With one-shot HSE06 on r²SCAN+rVV10 orbitals and geometries, we obtain for a free-standing HfO2 slab (parent phase: polar orthorhombic Pca21, orientation: (101), cation layers: 8) (polar c axis, 1×2 supercell, 3 F⁻ adsorbed on the positive surface and as many O replaced by F on the negative surface per 73 Å² cell) (remark: not checked against measurements; the k-mesh can miss a band edge) an ionisation energy (polarization's positive face) of 8.63 eV, an ionisation energy (polarization's negative face) of 7.39 eV, an electron affinity (polarization's positive face) of 3.77 eV, an electron affinity (polarization's negative face) of 2.53 eV and a calculated band gap (counting any surface states) of 4.85 eV.
With r2SCAN, we obtain for a dangling bond on nitrogen bridging two silicon atoms, with hydrogen introduced, near the interface of a Si4O5N2 film on (001)-oriented Si (3.7 Å deep in a-Si4O5N2, measured from interface 2) (remark: one site in one model; a lower structure may be missing; not checked against measurements) a binding energy (positive if bound) relative to interstitial H 4.3 Å into the amorphous Si4O5N2 (Fermi level at the VBM of Si) of 3.47 eV, a binding energy (positive if bound) relative to interstitial H 4.3 Å into the amorphous Si4O5N2 (Fermi level at mid-gap of Si) of 3.27 eV and a binding energy (positive if bound) relative to interstitial H 4.3 Å into the amorphous Si4O5N2 (Fermi level at the CBM of Si) of 2.51 eV.
Calculations on Ir(CH2CHCH2)3 adsorbed on the Ir(211) surface with optB88-vdW//rev-vdW-DF2 (remark: the same calculation in rev-vdW-DF2 missed its lab check) yield an adsorption energy (negative if bound) of -5.32 eV and a formation energy (against Ir(s), CH4(g) and H2(g)) of 5.37 eV.
With HSE06, we obtain for an O atom (bonded to 3 Hf at 2.05 to 2.10 Å; 1.5 Å into the amorphous HfO2 from the interface) in a stack of amorphous La2O3 on amorphous HfO2 (remark: one small model of the interface) an intrinsic-atomic-orbital (IAO) charge of O (ground state) of -0.76 e.